| Crystal | Space group | Functional | Remark | Result |
|---|---|---|---|---|
| Hf2V2CN3 | Cmmm | LDA | - | density of states within about 0.2 eV of the Fermi level 0.515 states/eV per atom |
| MnIrCoAl | P4/nmm | r2SCAN | - | density of states within about 0.2 eV of the Fermi level 0.602 states/eV per atom; spin polarisation near the Fermi level 25.53 %; shear modulus (Hill average) 96.82 GPa; Young's modulus (Hill average) 245.6 GPa; elastic constant C11 329.6 GPa; elastic constant C12 64.87 GPa |
| TaTe2 | R-3m | rVV10 | - | formation energy -0.23 eV/atom |
| LaFeSi₂ | No. 63 | PBEsol | - | volume 17.5 Å³/atom |
| Hg4SnS4Te | R3m | LDA | doubtful | density of states within about 0.2 eV of the Fermi level 0.268 states/eV per atom |
| PtAgCu₂Al₆ | No. 156 | HSE03+SOC | - | density of states within about 0.2 eV of the Fermi level 0.252 states/eV per atom |
| Sr₂RuAlO₆ | No. 225 | HSE06 | not the ground state | lattice constant a 7.686 Å; density 5.840 g/cm³; mean distance to the nearest neighbour 2.073 Å; shortest distance from Al to its first shell of neighbours 1.908 Å; longest distance from Al to its first shell of neighbours 1.908 Å |
| CaAgAs | No. 109 | WC | - | density of states within about 0.2 eV of the Fermi level 0.283 states/eV per atom; energy relative to the P63mc structure 125.0 meV/atom |